CuCrO4 (Cmcm) was studied in PBEsol, where its formation energy equals -1.3 eV/atom.
Within r²SCAN+rVV10, orthorhombic Ba2CuO3 (Immm) is found to have a formation energy of -2.3 eV/atom.
Within r²SCAN+rVV10, Cs3Hg6Bi (R3m) is found to have a formation energy of -0.3 eV/atom.
Within r2SCAN, monoclinic Ni36Ga4B32S (Pm) (spin polarisation off) is found to have a formation energy of -0.2 eV/atom.